formula	space group	case	experimental value	functional	calculated energy gap [eV]
La2MgO6Ta	R-3	biaxial ε_∥ = -3%, (11-20) plane	-	DFT-PBEsol	0.00
Gd2S3-type O3Y2	-	-3% strain along [010], no Poisson relaxation	unstrained O3Y2 (cubic, Ia-3): band gap = 5.6 eV	DFT (r2SCAN)	3.24
ordered PbS0.75Te0.25	C2/m	-0.75% [100] uniaxial strain	-	hybrid DFT (HSE06)	0.90
N3Nb3Ti	Immm	-	-	hybrid DFT (HSE06)	0.00